Calculated properties

[r2SCAN+rVV10] Tl2InNpI6 (R3): Np spin moment magnitude (with SOC) = 3.71 Bohr magnetons, spin contribution to the total magnetic moment with SOC = 3.88 μB per formula unit
[r2SCAN] WCr (Imma): W spin moment magnitude (with SOC) = 0.41 Bohr magnetons, Cr spin moment magnitude (with SOC) = 1.15 Bohr magnetons
[r2SCAN] Mn2Pd3Au3 (Immm): Mn spin moment magnitude (with SOC) = 4.13 Bohr magnetons, spin contribution to the total magnetic moment with SOC = 8.66 μB per formula unit
[r2SCAN] Ag2Pt3O8 (C2/m): Ag spin moment magnitude (with SOC) = 0.21 Bohr magnetons, spin contribution to the total magnetic moment with SOC = 1.81 μB per formula unit
[r2SCAN+rVV10] Ba3U2SnS9 (P-3m1): U spin moment magnitude (with SOC) = 1.36 Bohr magnetons
[r2SCAN+U+rVV10] InSnVCl6 (P312): V spin moment magnitude (with SOC) = 1.81 Bohr magnetons, spin contribution to the total magnetic moment with SOC = 2.00 μB per formula unit
[r2SCAN] NiPt (P4/nmm): Ni spin moment magnitude (with SOC) = 0.86 Bohr magnetons, Pt spin moment magnitude (with SOC) = 0.20 Bohr magnetons, spin contribution to the total magnetic moment with SOC = 0.99 μB per formula unit
[r2SCAN] Na2UTi2S6 (C2/m): U spin moment magnitude (with SOC) = 1.80 Bohr magnetons, Ti spin moment magnitude (with SOC) = 0.73 Bohr magnetons, spin contribution to the total magnetic moment with SOC = 3.89 μB per formula unit